Computed values

When WZn2Ag (P4/mmm, tetragonal) is calculated with AM05, the density of states within about 0.2 eV of the Fermi energy is 0.294 states/eV per atom.

We ran r2SCAN+SOC on Hf2LiGa (Fm-3m, cubic) (lattice parameters set to Hf2CuGa values) and found that its density of states within about 0.2 eV of the Fermi energy is 0.473 states/eV per atom and its average electron speed at the Fermi level is 3.480 10⁵ m/s.

When BaPdSi3 (I4mm, tetragonal) is calculated with r²SCAN, the density of states within about 0.2 eV of the Fermi energy is 0.366 states/eV per atom, the unscreened plasma energy averaged over polarisation directions is 4.970 eV, the ω_p (basal plane) is 5.503 eV, the Drude ħω_p (c-axis component) is 3.678 eV, the direction-averaged resistivity scaling figure of merit (ρ_0λ) is 15.61 10⁻¹⁶ Ω m² and the basal-plane ρλ is 13.31 10⁻¹⁶ Ω m².

We ran GGA-PBEsol on ScMgAu2 (P4/mmm, tetragonal) and found that its density of states within about 0.2 eV of the Fermi energy is 0.491 states/eV per atom, its Voigt–Reuss–Hill shear modulus is 34.82 GPa, its Young's modulus (Voigt–Reuss–Hill average) is 93.28 GPa, its elastic modulus C11 is 122.6 GPa, its elastic modulus C12 is 76.80 GPa and its elastic modulus C13 is 88.46 GPa.

When Hf2AgNi (Amm2, orthorhombic) is calculated with GGA-PBEsol, the density of states within about 0.2 eV of the Fermi energy is 1.036 states/eV per atom, the average electron speed at the Fermi level is 2.386 10⁵ m/s, the Voigt–Reuss–Hill shear modulus is 31.81 GPa, the Young's modulus (Voigt–Reuss–Hill average) is 88.78 GPa, the unscreened plasma energy averaged over polarisation directions is 3.452 eV and the direction-averaged resistivity scaling figure of merit (ρ_0λ) is 11.62 10⁻¹⁶ Ω m².

We ran LAK on Mg2IrCu3 (R-3m) and found that its density of states within about 0.2 eV of the Fermi energy is 0.419 states/eV per atom.

When Nb3AlC (Pm-3m) is calculated with GGA-PBEsol, the density of states within about 0.2 eV of the Fermi energy is 1.292 states/eV per atom, the Voigt–Reuss–Hill shear modulus is 28.17 GPa, the Young's modulus (Voigt–Reuss–Hill average) is 80.74 GPa, the elastic modulus C11 is 246.8 GPa, the elastic modulus C12 is 178.0 GPa and the elastic modulus C44 is 24.65 GPa.

When Rh2In2Sn (P-3m1) is calculated with vdW-DF, the density of states within about 0.2 eV of the Fermi energy is 0.615 states/eV per atom.

When CaRuZn2 (P4/mmm, tetragonal) is calculated with optB88-vdW, the density of states within about 0.2 eV of the Fermi energy is 0.495 states/eV per atom and the average electron speed at the Fermi level is 2.937 10⁵ m/s.

When LaRh2B2P (I4/mmm) is calculated with WC, the density of states within about 0.2 eV of the Fermi energy is 0.113 states/eV per atom.

We ran HSE on Ti3Mo2Pt (P4/mmm, tetragonal) (at 4 gigapascals) and found that its density of states within about 0.2 eV of the Fermi energy is 0.801 states/eV per atom.

When AgSnBi (F-43m, cubic) is calculated with rSCAN, the density of states within about 0.2 eV of the Fermi energy is 0.329 states/eV per atom and the average electron speed at the Fermi level is 5.993 10⁵ m/s.

When La2Sc2Sn2N (I4/mmm) is calculated with LDA (VWN), the density of states within about 0.2 eV of the Fermi energy is 0.922 states/eV per atom.

When hexagonal ZrO (+5.4% [0001]/[1-100] shear strain) is calculated with r²SCAN, the density of states within about 0.2 eV of the Fermi energy is 0.032 states/eV per atom, the E_strained − E_unstrained is 16.23 meV atom⁻¹ and the shear component of the stress tensor is 7.459 GPa.

We ran GGA-PBEsol on Ag8CuNi (Cmmm, orthorhombic) and found that its density of states within about 0.2 eV of the Fermi energy is 0.314 states/eV per atom.

We ran LDA on Ge3Pb5 (P-43m, cubic) and found that its density of states within about 0.2 eV of the Fermi energy is 0.201 states/eV per atom.

When Pb3SnO (Pm-3m, cubic) (lattice parameters set to Ca3SnO values) is calculated with LAK, the density of states within about 0.2 eV of the Fermi energy is 0.164 states/eV per atom.

When ZrRuPdSi2 (I-4m2, tetragonal) is calculated with LAK, the density of states within about 0.2 eV of the Fermi energy is 0.400 states/eV per atom.

We ran GFN1-xTB (tight binding) on Si5C (I-4m2, tetragonal) (at 2.5 gigapascals) and found that its density of states within about 0.2 eV of the Fermi energy is 0.068 states/eV per atom.

We ran HSE on TiV2Si2 (P4/mbm) and found that its density of states within about 0.2 eV of the Fermi energy is 0.206 states/eV per atom.

We ran HISS on BaRuP (P4/nmm, tetragonal) and found that its density of states within about 0.2 eV of the Fermi energy is 0.439 states/eV per atom.

We ran SCAN on Zr2Si (I4/mcm, tetragonal) (+0.8% isotropic strain within the (001) plane) and found that its density of states within about 0.2 eV of the Fermi energy is 0.447 states/eV per atom.

We ran r2SCAN+SOC on fluorite-type PtIn2 (+4.5% [110]/[001] shear strain) and found that its density of states within about 0.2 eV of the Fermi energy is 0.368 states/eV per atom, its average electron speed at the Fermi level is 11.25 10⁵ m/s, its E_strained − E_unstrained is 4.943 meV atom⁻¹ and its shear component of the stress tensor is 1.497 GPa.

We ran GGA-PBEsol on Zn4Ag4Ge (I4/mmm, tetragonal) and found that its density of states within about 0.2 eV of the Fermi energy is 0.270 states/eV per atom, its Voigt–Reuss–Hill shear modulus is 21.43 GPa, its Young's modulus (Voigt–Reuss–Hill average) is 60.12 GPa, its elastic modulus C11 is 143.0 GPa, its elastic modulus C12 is 77.10 GPa and its elastic modulus C13 is 93.05 GPa.

When CdV4GaC2 (P-6m2) is calculated with N12, the density of states within about 0.2 eV of the Fermi energy is 0.493 states/eV per atom.

We ran r2SCAN+rVV10 on W2AlNi (Pmm2, orthorhombic) and found that its density of states within about 0.2 eV of the Fermi energy is 0.851 states/eV per atom and its average electron speed at the Fermi level is 2.707 10⁵ m/s.

When TaTiSiC3 (P3m1) is calculated with LDA (VWN), the density of states within about 0.2 eV of the Fermi energy is 0.370 states/eV per atom.

When ordered TaAl1.5In0.5 (Fmmm, orthorhombic) is calculated with optB88-vdW, the density of states within about 0.2 eV of the Fermi energy is 0.598 states/eV per atom.

When α-Ti (P63/mmc, hexagonal) is calculated with SCAN, the density of states within about 0.2 eV of the Fermi energy is 0.955 states/eV per atom and the average electron speed at the Fermi level is 3.087 10⁵ m/s.

We ran LDA (VWN) on Te (Pm-3m) (at 1.5 GPa) and found that its density of states within about 0.2 eV of the Fermi energy is 0.542 states/eV per atom, its average electron speed at the Fermi level is 16.19 10⁵ m/s, its unscreened plasma energy averaged over polarisation directions is 11.14 eV and its direction-averaged resistivity scaling figure of merit (ρ_0λ) is 6.429 10⁻¹⁶ Ω m².

When Ni5SiP (P4/mmm, tetragonal) is calculated with LDA, the density of states within about 0.2 eV of the Fermi energy is 0.560 states/eV per atom.

We ran HLE17 on ordered VS0.5Se0.5Te (R3m, rhombohedral) and found that its density of states within about 0.2 eV of the Fermi energy is 0.496 states/eV per atom, its spin polarization around the Fermi energy is 47.47 % and its highest spin magnetic moment among all atomic sites is 2.090 Bohr magnetons.